Formula & Symmetry & Method & Remark & Maximum zone-center phonon frequency (no LO-TO splitting) [cm^-1] \\
\hline
CrW2CN2 & #38 & PET-OMat-S (machine-learned potential) & without LO-TO splitting & 678 \\
InAlBi2 & Amm2 & DFT-r2SCAN & without LO-TO splitting & 169 \\